Computed values

Q: What does PET-MAD-S 1.6 (machine-learned potential) give for a Ge_{Al} center (next to 6 Al, 3 Mo and 3 Nb) in Al2Mo3NbC2 (P3m1) (1 out of 8)?
A: The substitution energy is 0.2 eV.

Q: What does LAK give for As substituting for S in W2SSeTe2 (P3m1) (1 in 4) (remark: doubtful: it includes the strain energy of another functional's geometry)?
A: The substitution energy is 1.6 eV.